Calculated properties

Q: What does HISS+SOC give for rhombohedral CBrN (space group #160) (constrained to the CIN lattice)?
A: The calculated smallest direct gap is 7.496 eV.

Q: What does HISS give for monoclinic C18H10F2N2 (space group #14)?
A: The calculated smallest direct gap is 3.173 eV.

Task: estimate the B3LYP result for hexagonal TiSiC2 (space group #186).
Answer: calculated smallest direct gap 2.115 eV

Task: estimate the DFT (LDA) result for CsBiS2 (space group R3m).
Answer: calculated smallest direct gap 1.389 eV
Experiment gives CsBiS2 (β, CsSbS2 type, P21/c) a band gap of 1.43 eV.

Task: estimate the DD-r2SCANH result for orthorhombic VNO2Cl6 (space group #65).
Answer: calculated smallest direct gap 2.064 eV

Task: estimate the SOGGA11-X result for CsBrF2 (space group P63/mmc).
Answer: calculated smallest direct gap 7.092 eV

Task: estimate the DFT-HSE06 result for rhombohedral CaZnCdSO6 (space group #146) (remark: doubtful: the cells may differ in a second way, such as a distortion that only some of them made, so their differences needn't come from the stated change).
Answer: calculated smallest direct gap 3.931 eV

Task: estimate the DFT (LDA) result for monoclinic Sr2CdO2I2 (space group #12).
Answer: calculated smallest direct gap 2.970 eV

Q: What does DFT-r2SCAN give for orthorhombic Mg2C3 (space group #58) (-1% equibiaxial strain in (001))?
A: The calculated smallest direct gap is 3.138 eV.

Q: What does TM give for orthorhombic Ta3V3N10 (space group #38) (under biaxial strain of +1% in the (001) plane, other dimensions fixed)?
A: The calculated smallest direct gap is 0.642 eV.

Task: estimate the r2SCAN+rVV10 result for monoclinic C6H3Cl3 (space group #15).
Answer: calculated smallest direct gap 3.923 eV

Q: What does r2SCAN50 give for orthorhombic ScYAl2N4 (space group #65) (under 6 GPa)?
A: The calculated smallest direct gap is 4.701 eV.

Q: What does GLLB-SC give for orthorhombic C4H6I2N2Zn (space group #63) (under 8 GPa)?
A: The calculated smallest direct gap is 4.535 eV.

Q: What does HSE06+D3 give for C4H4O2 (space group P-1) (at 4 GPa)?
A: The calculated smallest direct gap is 5.162 eV.

Q: What does SG4 give for Rb8AgAuBr6 (space group Immm)?
A: The calculated smallest direct gap is 2.342 eV.

Q: What does B3PW91 give for tetragonal Cu2MgGeSe4 (space group #82)?
A: The calculated smallest direct gap is 1.677 eV.

Task: estimate the GW (G0W0@r2SCAN) result for orthorhombic Li9BiSb2 (space group #71) (under biaxial strain of +1.5% in the (001) plane, other dimensions fixed).
Answer: calculated smallest direct gap 1.313 eV

Q: What does evGW0@r2SCAN give for trigonal SrGaSiH (space group #156) (under biaxial strain of +2.4% in the (10-10) plane, other dimensions fixed)?
A: The calculated smallest direct gap is 1.741 eV.

Q: What does DFT-PBEsol give for delta-K3AlF6 (input cell with Fm-3m symmetry)?
A: The calculated smallest direct gap is 6.441 eV.

Task: estimate the PBEsol+D3(BJ) result for Na2TlSbO4 (space group I-42m).
Answer: calculated smallest direct gap 2.578 eV

Task: estimate the DFT-HSE06 result for monoclinic Ca5B3O9F (space group #8) ([100]–[010] shear strain: +6.75%).
Answer: calculated smallest direct gap 6.101 eV and median energy of the optical transitions 12.40 eV

Task: estimate the DFT-HSE06 result for orthorhombic In3BP2As2 (space group #35).
Answer: calculated smallest direct gap 1.139 eV

Task: estimate the PBEsol0 result for monoclinic Cs4ZnCdSb2H2 (space group #6).
Answer: calculated smallest direct gap 2.544 eV

Q: What does DFT-HSE06 give for monoclinic In2Ti2O7 (space group #12) (-2% equibiaxial strain in (001))?
A: The calculated smallest direct gap is 4.957 eV, the energy relative to the unstrained cell is 8.379 meV/atom and the mean in-plane stress, positive in tension is -4.667 GPa.

Task: estimate the DFT-PBEsol result for rhombohedral MgSc2SnO6 (space group #146).
Answer: calculated smallest direct gap 3.745 eV

Task: estimate the TPSSh result for tetragonal Y2SeO6 (space group #121).
Answer: calculated smallest direct gap 5.084 eV

Task: estimate the PBEsol+D3 result for tetragonal BaAgPO4 (space group #112).
Answer: calculated smallest direct gap 2.436 eV

Q: What does DFT-HSE06 give for tetragonal Pb3Cd2S5 (space group #139) (-1.5% equibiaxial strain in (100))?
A: The calculated smallest direct gap is 1.101 eV, the hole mass (harmonic mean over directions) is 0.254 m_e, the energy relative to the unstrained cell is 3.933 meV/atom and the mean in-plane stress, positive in tension is -1.763 GPa.

Q: What does DD-r2SCANH give for C10H4N2S2 (space group P21/c) (+3% biaxial strain in the (010) plane)?
A: The calculated smallest direct gap is 3.907 eV.

Q: What does DFT-PBEsol give for SnGe2SeTe2 (space group Immm) (remark: doubtful: the gap is so narrow that the bands may be crossed or inverted)?
A: The calculated smallest direct gap is 0.070 eV.

Task: estimate the DFT-HSE06 result for cubic K2LiGaF6 (space group #225) (under 2.5 GPa).
Answer: calculated smallest direct gap 9.075 eV

Task: estimate the DFT-HSE06 result for monoclinic Pb2SnZnS4 (space group #6).
Answer: calculated smallest direct gap 2.466 eV and hole mass (harmonic mean over directions) 0.639 m_e